Calculated properties

We ran HSE06 on a neutral Sb-on-Te antisite (3-fold site) in a sheet of Sb2Te3 (35-atom cell) (remark: doubtful) and found that its total spin magnetic moment of the cell is 1 μ_B.
When NaCl-type indium monotelluride is calculated with revPBE, the electronic density of states near the Fermi level (within about 0.2 eV) is 0.528 states/eV per atom and the average band velocity magnitude at EF is 8.815 10⁵ m/s.
We ran PBEsol on GeSi9 (space group R3m) and found that its a is 3.860 Å and its c-axis length is 47.17 Å.
We ran PBE on the HZO (010) surface (space group P21/m) (3.6 Å thin film) and found that its E_vac − E_CBM is 2.48 eV.